Calculated properties

According to PBEsol, with HSE06's band energies, CdSiP2 (I-42d) has a hole momentum relaxation time of 87 fs, a c-axis hole mobility (tetragonal, trigonal or hexagonal crystal) of 470 cm² V⁻¹ s⁻¹, a hole mobility μh along the most favorable axis, calculated with full matrix elements of 470 cm² V⁻¹ s⁻¹, a magnitude of the Seebeck coefficient at a hole concentration of 10¹⁸ cm⁻³ in that model of 340 μV/K, a HSE06 valence-band density-of-states mass of 0.42 m₀ and a basal-plane electron mobility (tetragonal, trigonal or hexagonal crystal) of 630 cm² V⁻¹ s⁻¹.

According to PBEsol, with HSE06's band energies, MgP4 (#14) has a hole momentum relaxation time of 44 fs, a hole mobility μh along the most favorable axis, calculated with full matrix elements of 250 cm² V⁻¹ s⁻¹, a magnitude of the Seebeck coefficient at a hole concentration of 10¹⁸ cm⁻³ in that model of 370 μV/K, a HSE06 valence-band density-of-states mass of 0.52 m₀, an electron weighted mobility μw (mobility × DOS mass^(3/2)) of 94 cm² V⁻¹ s⁻¹ and a hole mobility weighted by the density-of-states effective mass to the power 3/2 of 60 cm² V⁻¹ s⁻¹.

According to PBEsol, with HSE06's band energies, YAgTe2 (P-421m) has a hole momentum relaxation time of 27 fs, a c-axis hole mobility (tetragonal, trigonal or hexagonal crystal) of 93 cm² V⁻¹ s⁻¹, a hole mobility μh along the most favorable axis, calculated with full matrix elements of 120 cm² V⁻¹ s⁻¹, a magnitude of the Seebeck coefficient at a hole concentration of 10¹⁸ cm⁻³ in that model of 400 μV/K, a HSE06 valence-band density-of-states mass of 0.43 m₀ and a basal-plane electron mobility (tetragonal, trigonal or hexagonal crystal) of 56 cm² V⁻¹ s⁻¹.

At the PBEsol, with HSE06's band energies level, Rb2Ag2SnTe4 (Fmm2) shows a hole momentum relaxation time of 19 fs, a hole mobility μh along the most favorable axis, calculated with full matrix elements of 52 cm² V⁻¹ s⁻¹, a magnitude of the Seebeck coefficient at a hole concentration of 10¹⁸ cm⁻³ in that model of 460 μV/K, a HSE06 valence-band density-of-states mass of 0.72 m₀, an electron weighted mobility μw (mobility × DOS mass^(3/2)) of 28 cm² V⁻¹ s⁻¹ and a hole mobility weighted by the density-of-states effective mass to the power 3/2 of 31 cm² V⁻¹ s⁻¹.

According to PBEsol, with HSE06's band energies, BaCeN2 (P63/mmc) has a hole momentum relaxation time of 30 fs, a c-axis hole mobility (tetragonal, trigonal or hexagonal crystal) of 61 cm² V⁻¹ s⁻¹, a hole mobility μh along the most favorable axis, calculated with full matrix elements of 61 cm² V⁻¹ s⁻¹, a magnitude of the Seebeck coefficient at a hole concentration of 10¹⁸ cm⁻³ in that model of 480 μV/K, a HSE06 valence-band density-of-states mass of 1.33 m₀ and a basal-plane electron mobility (tetragonal, trigonal or hexagonal crystal) of 90 cm² V⁻¹ s⁻¹.